Simulation summary

Within DFT-PBEsol, Ba substituting for Sr (BaSr) in Sr2MnCu3Ge4 in C222 (on 1 of 6 sublattice sites) is found to have a DOS within ~0.4 eV of E_F of 0.423 states/eV per atom, an electron spin polarization in an energy window around E_F of 14.38 %, a total magnetization of the cell of 8.793 μ_B and a highest spin moment of any atom of 3.164 μ_B.